vacancy on the O sublattice at the 180° ferroelectric domain wall on (100) in polar orthorhombic (Pca2₁) HfO2, tetragonal order retained and polar layers in registry across the DW, defect charge +1, site (0.25, 0.75, 0.25) of the nonpolar reference cell, O site coordination 3, 1 defect/51 Å² of DW
functional: r2SCAN+rVV10
remark: not checked against measurements; uncorrected for its images' field, which can attract the wall
magnitude of ΔE between the domains on either side of the wall: 0.004 eV